DFT results

LAK ΔSCF on r2SCAN geometries gives a Hf atom (bonded to 5 O at 1.94 to 2.14 Å; 2.0 Å from the defect's centre; 3.2 Å into the monoclinic HfO2(010) from the electrode's outer plane) at an O vacancy (2.0 Å into the monoclinic HfO2(010) from the electrode's outer plane) in a stack of TiN(001)/monoclinic HfO2(010)/TiN(001) capacitor with excess oxygen (3.7 atoms/nm²) (remark: atoms' shifts narrowly missed their lab check; one small model of the interface; includes a wider rearrangement of the stack; atoms move off their sites; the defect has rebonded away from its first site; a final state screened by an electron from the metal, up to 1 eV under the poorly screened one; the oxide's binding energies are probably too high) a Hf 4f core-level shift relative to the free HfF4 molecule (solid BE from E_F, molecular BE from E_vac) of -8.39 eV.
LAK ΔSCF on r2SCAN geometries gives a Hf atom (bonded to 5 O at 1.99 to 2.19 Å and 1 Al at 3.22 Å; 2.4 Å into the amorphous HfO2 from the electrode's outer plane) in a stack of HfO2 (amorphous) contacted on both sides by Ti3AlC(001) (remark: atoms' shifts narrowly missed their lab check; one small model of the interface; the stack's own moments are left out; a final state screened by an electron from the metal, up to 1 eV under the poorly screened one; the oxide's binding energies are probably too high) a Hf 4f core-level shift relative to the free HfF4 molecule (solid BE from E_F, molecular BE from E_vac) of -8.79 eV.
PBEsol ΔSCF on HSE06 geometries gives the mean line of the regular Hf atoms inside the amorphous HfO2 in a stack of amorphous HfO2 on amorphous InGa3Zn2O8 (remark: one small model of the interface) a solid-minus-gas difference in hafnium 4f binding energy, taken from the top of the valence band of amorphous InGa3Zn2O8 for the solid and from the vacuum level for HfF4 gas of -10.57 eV.
r2SCAN ΔSCF gives a Hf atom (bonded to 4 O at 2.03 to 2.15 Å and 2 W at 3.18 to 3.39 Å; 2.2 Å into the orthorhombic Hf0.5Zr0.5O2 from the electrode's outer plane that the polarization points towards) in a stack of orthorhombic Hf0.5Zr0.5O2 between W(001) electrodes (remark: atoms' shifts narrowly missed their lab check; one small model of the interface; the oxide's binding energies are probably too high) a Hf 4f core-level shift relative to the free HfF4 molecule (solid BE from E_F, molecular BE from E_vac) of -9.35 eV.
LAK ΔSCF on r2SCAN geometries predicts that a Hf atom (bonded to 7 O at 2.02 to 2.22 Å; 3.3 Å into the monoclinic HfO2(010) from the electrode's outer plane) in a stack of monoclinic HfO2(010) between W(110) electrodes with 5.6 more O per nm² (remark: atoms' shifts narrowly missed their lab check; one small model of the interface; the oxide's binding energies are probably too high) has a Hf 4f core-level shift relative to the free HfF4 molecule (solid BE from E_F, molecular BE from E_vac) of -8.65 eV.
LAK ΔSCF on r2SCAN geometries predicts that a Hf atom (bonded to 6 O at 2.01 to 2.36 Å and 1 Ru at 2.86 Å; 2.7 Å into the amorphous HfO2 from the electrode's outer plane) in a stack of a-HfO2 with Ru(0001) top and bottom electrodes (remark: atoms' shifts narrowly missed their lab check; one small model of the interface; the stack has a lower, rebuilt form; the oxide's binding energies are probably too high) has a Hf 4f core-level shift relative to the free HfF4 molecule (solid BE from E_F, molecular BE from E_vac) of -9.14 eV.
LAK ΔSCF on r2SCAN geometries predicts that a Hf atom (bonded to 5 O at 2.03 to 2.24 Å; 2.9 Å into the orthorhombic Hf0.5Zr0.5O2 from the electrode's outer plane that the polarization points away from) in a stack of orthorhombic-phase Hf0.5Zr0.5O2 with TiN(111) top and bottom electrodes (remark: atoms' shifts narrowly missed their lab check; one small model of the interface; the stack's own moments are left out; a final state screened by an electron from the metal, up to 1 eV under the poorly screened one; the oxide's binding energies are probably too high) has a Hf 4f core-level shift relative to the free HfF4 molecule (solid BE from E_F, molecular BE from E_vac) of -8.92 eV.
r2SCAN ΔSCF predicts that a Hf atom (bonded to 6 O at 2.04 to 2.36 Å and 1 Pt at 2.73 Å; 2.5 Å into the monoclinic HfO2(010) from the electrode's outer plane) in a stack of monoclinic HfO2(010) between Pt(111) electrodes (remark: atoms' shifts narrowly missed their lab check; one small model of the interface; the oxide's binding energies are probably too high) has a Hf 4f core-level shift relative to the free HfF4 molecule (solid BE from E_F, molecular BE from E_vac) of -9.22 eV.
r2SCAN ΔSCF on HSE06 geometries gives the mean line of the regular Hf atoms inside the amorphous HfO2 in a stack of amorphous HfO2 on amorphous In3GaZn2O8 (remark: one small model of the interface) a solid-minus-gas difference in hafnium 4f binding energy, taken from the top of the valence band of amorphous In3GaZn2O8 for the solid and from the vacuum level for HfF4 gas of -10.42 eV.